Within B3PW91, LiSr2AgO4 (P4/mmm) is found to have a calculated minimum direct energy gap of 2.589 eV.
LiBaIrH6 (F-43m) was studied in hybrid DFT (HSE06), where its calculated minimum direct energy gap equals 4.496 eV.
Within hybrid DFT (HSE06), trigonal BaSbAsO₆ (P312) is found to have a calculated minimum direct energy gap of 5.205 eV.
Within DFT-PBEsol, Zn3NF3 (Pm-3m) is found to have a calculated minimum direct energy gap of 2.906 eV.
monoclinic ScAlN₂ (P2/m) was studied in evGW@r2SCAN, where its calculated minimum direct energy gap equals 2.391 eV.
Within HSEsol, rhombohedral MgHgO₂ (R-3m) (at a pressure of 8 GPa) is found to have a calculated minimum direct energy gap of 3.426 eV.
Within PBEsol+D3(BJ), InAlPAs (R3m) (+2% biaxial strain in the (0001) plane) is found to have a calculated minimum direct energy gap of 1.115 eV.
Experiment gives unstrained AlSb (zincblende, F-43m) a smallest direct gap of 2.3 eV (0 K, at zone centre). AlSb (aluminium antimonide) (+1.5% shear, axes [110] and [001]) was studied in GW (G0W0 from r2SCAN), where its calculated minimum direct energy gap equals 2.462 eV.